Computed values

1. HfO₂ (amorphous, 6.7 surface OH per nm²), C atom (bonded to 2 H, O and C) of intact adsorbed SiMe3(OEt), adsorption density 0.84 nm⁻²: PBEsol ΔSCF on r²SCAN+rVV10 geometries (remark: not checked against measurements; one small patch, and a learned potential made the glass) core-level C 1s binding-energy shift (relative to C bonded to 2 H, O and C in gaseous SiMe3(OEt)) -1.02 eV
2. otherwise H-covered 2×1 Ge(001) under an in-plane strain of −3.0%, reaction B2H6(g) → BH3* + BH3(g) (dissociative adsorption) at the two atoms of one dimer (bare Ge and bare Ge), 2.41 nm² simulation cell: rev-vdW-DF2//r²SCAN+rVV10 (remark: not checked against measurements) adsorption energy before reaction (negative if bound) -0.28 eV, reaction energy (from the separated reactants to the separated products) 1.12 eV, reaction energy (from the separated reactants to the separated products, at the best site found) 0.86 eV